Calculated properties

Crystal & Space group & Method & Remark & Result & experiment \\
\hline
PbYInCl6 & P-31c & r2SCAN+rVV10 & - & ΔE$_f$ -1.87 eV atom⁻¹ & - \\
AgAtCl$_2$ & C2/m, monoclinic & r2SCAN+rVV10 & - & effective mass of electrons 0.47 m_0 & - \\
Ca$_2$Ni$_3$Ir intermetallic & R$\bar{3}$m, rhombohedral & r²SCAN & - & logarithmic derivative of the magnetic moment with respect to volume 7.73; B 121 GPa & - \\
MgRh4In3 & I4/mmm & r²SCAN & - & elastic constant C$_{11}$ 278 GPa; elastic constant C$_{12}$ 90.7 GPa; elastic constant C$_{13}$ 119 GPa; elastic constant C$_{33}$ 249 GPa; elastic constant C$_{44}$ 93.4 GPa; elastic constant C$_{66}$ 65.6 GPa & - \\
Ho$_6$RhBi$_2$ intermetallic & P$\bar{6}$2m, hexagonal & r2SCAN+rVV10 & 4f levels left out & DOS at E$_F$ with SOC 0.51 per eV per atom & - \\
FeSbO$_2$F$_2$ & C2/c, monoclinic & r2SCAN+U & - & elastic constant C$_{44}$ 56.0 GPa; elastic constant C$_{55}$ 56.2 GPa; elastic constant C$_{66}$ 54.2 GPa; elastic constant C$_{15}$ -17.0 GPa; elastic constant C$_{25}$ -4.4 GPa; elastic constant C$_{35}$ -28.0 GPa & - \\
TaNb$_{12}$Sn$_3$ intermetallic & Pmmm, orthorhombic & r²SCAN & - & DOS(E$_F$) 1.02 per eV per atom & - \\
Li3PuN3 & I4/mmm & r²SCAN & - & ΔE$_f$ -0.89 eV atom⁻¹ & - \\
BaCaZnAs$_2$ (barium calcium zinc arsenide) & Cmc2$_1$, orthorhombic & r2SCAN+rVV10 shifted to the HSE06 gap & - & RI (long-wavelength limit) 3.08; electronic dielectric constant 9.51; optical constant n at 589 nm 3.69; zero-frequency electronic birefringence Δn(0) 0.081; birefringence at 589 nm 0.323; lowest photon energy with direct absorption coefficient α$_{dir}$ ≥ 1 μm⁻¹ 1.32 eV & - \\
Sc2AlSi & Amm2 & r²SCAN & - & DOS(E$_F$) 0.58 per eV per atom & - \\
TlHfTaO$_6$ (thallium hafnium tantalum oxide) & P4$_2$nm, tetragonal & r²SCAN & - & V$_{zz}$ at the Ta nucleus 12.4 ×10²¹ V/m²; Ta-site field-gradient asymmetry parameter 0.14; Ta quadrupolar coupling constant C$_Q$ (absolute value) 949 MHz; highest ν$_{NQR}$(Ta) 203 MHz & - \\
VCo$_2$B$_4$ (vanadium cobalt boride) & Immm, orthorhombic & r²SCAN & - & unscreened Drude ħω_p 4.27 eV; minimum unscreened plasma energy over polarizations 3.42 eV; opaque-surface solar absorptance α$_{sol}$ 45 %; VLT (10 nm film) 21 %; spectral extent of optical hyperbolicity 0.00 eV; average interband ε₂ between 800 and 2500 nm 26 & - \\
CaPdSi$_3$ (calcium palladium silicide) & I4mm, tetragonal & r²SCAN & - & shear modulus μ 38.9 GPa; modulus of elasticity 103 GPa; Poisson's ratio (μ) 0.33; D$_{calc}$ 4.36 g/cm^3; B 98.5 GPa; universal anisotropy factor A$_U$ 0.40 & - \\
Nb$_2$MoSe$_6$ (niobium molybdenum selenide) & C2/m, monoclinic & r2SCAN+rVV10 & - & elastic constant C$_{11}$ 53.3 GPa; elastic constant C$_{12}$ 15.8 GPa; elastic constant C$_{13}$ 43.5 GPa; elastic constant C$_{22}$ 136 GPa; elastic constant C$_{23}$ 19.5 GPa; elastic constant C$_{33}$ 72.5 GPa & - \\
PbAgSbS$_3$ & P2$_1$/c, monoclinic & r²SCAN & - & E_above_hull 48 meV atom⁻¹; E$_{coh}$ per atom 3.20 eV atom⁻¹; D$_{calc}$ 6.08 g/cm^3; ΔE$_f$ with SOC -0.306 eV atom⁻¹ & density = 6.22 g/cm³ (freieslebenite, calculated from X-ray cell) \\
La$_6$FeAs$_2$ (lanthanum iron arsenide) & P$\bar{6}$2m, hexagonal & r2SCAN+rVV10 & - & shear modulus μ 24.4 GPa; modulus of elasticity 62.8 GPa; Poisson's ratio (μ) 0.29; D$_{calc}$ 6.92 g/cm^3; B 48.8 GPa; universal anisotropy factor A$_U$ 0.33 & - \\
C$_2$H$_5$Cl$_5$GaP$_5$ & P2$_1$/c, monoclinic & r2SCAN+rVV10 & - & ΔE$_f$ -0.52 eV atom⁻¹ & - \\
La$_3$Zn$_4$Sn$_2$ intermetallic & C2/m, monoclinic & r²SCAN & - & CIELAB lightness L* 76; CIE a* 0.00; b* 6; CIE 1976 a,b chroma 6 & - \\
KPdPaS$_3$ (potassium palladium protactinium sulfide) & Cmcm, orthorhombic & r²SCAN & - & bulk-to-shear modulus ratio 1.68; longitudinal wave speed c$_L$ 3.64 km s⁻¹; shear wave velocity 2.09 km s⁻¹; mean sound speed 2.32 km s⁻¹; θ$_D$ 241 K; minimum lattice thermal conductivity 0.53 W m-1 K-1 & - \\
Ca$_2$NiPd$_4$As$_3$ (calcium nickel palladium arsenide) & P$\bar{4}$m2, tetragonal & r²SCAN & - & magnetization M 0.00 μB per atom & - \\
VMo$_{11}$ intermetallic & Immm, orthorhombic & r²SCAN & - & σ$_{abs}$/V for a small spherical nanoparticle in water at λ = 400–700 nm 9.2 μm²/μm³; σ$_{abs}$/V for a small spherical nanoparticle in water at λ = 700–1350 nm 4.1 μm²/μm³ & - \\
GdOF & R$\bar{3}$m, rhombohedral & r²SCAN & - & elastic constant C$_{11}$ 230 GPa; elastic constant C$_{12}$ 102 GPa; elastic constant C$_{13}$ 98.3 GPa; elastic constant C$_{33}$ 207 GPa; elastic constant C$_{44}$ 74.5 GPa; elastic constant C$_{14}$ 18.7 GPa & - \\
CsK$_2$Te$_2$ (cesium potassium telluride) & P2$_1$/m, monoclinic & r2SCAN+rVV10 & - & ΔE$_f$ -1.10 eV atom⁻¹ & - \\
La$_2$N$_2$Se & C2/c, monoclinic & r²SCAN & - & splitting of the top two valence bands 0.15 eV & - \\
Y$_2$VPt$_3$Ge$_4$ (yttrium vanadium platinum germanide) & P$\bar{4}$m2, tetragonal & r²SCAN & - & magnetization M 0.00 μB per atom & - \\
Sc$_2$Ni$_4$ZnGa$_3$ intermetallic & P$\bar{4}$m2, tetragonal & r²SCAN & - & spectral extent of optical hyperbolicity 0.00 eV; average interband ε₂ between 800 and 2500 nm 48 & - \\
Pt$_2$RhSn intermetallic & P4/mmm, tetragonal & r²SCAN & - & bulk modulus K 225 GPa & - \\
ScCrTe$_4$ (scandium chromium telluride) & Imma, orthorhombic & r2SCAN+rVV10 & - & DOS(E$_F$) 0.36 per eV per atom & - \\
Al$_4$VO$_7$ (aluminum vanadium oxide) & Cmcm, orthorhombic & r2SCAN+U & - & elastic constant C$_{44}$ 52.9 GPa; elastic constant C$_{55}$ 69.9 GPa; elastic constant C$_{66}$ 49.2 GPa & - \\
Ni$_2$Rh intermetallic & C2/c, monoclinic & r²SCAN & - & ΔE$_f$ 0.00 eV atom⁻¹ & - \\
Cu$_{15}$Ga intermetallic & P4/mmm, tetragonal & r²SCAN & - & 3d-projected electron count per Cu site in the occupied bands 9.8; copper 3d band centre (filled states only, Fermi level at zero) -3.12 eV; 4s-projected electron count per Ga site in the occupied bands 1.4; gallium 4s band centre (filled states only, Fermi level at zero) -7.21 eV; 4p-projected electron count per Ga site in the occupied bands 2.8; gallium 4p band centre (filled states only, Fermi level at zero) -4.28 eV & - \\
Na$_4$Co$_3$PaO$_8$ (sodium cobalt protactinium oxide) & C2/m, monoclinic & HSE & - & calculated band gap with SOC 2.23 eV & - \\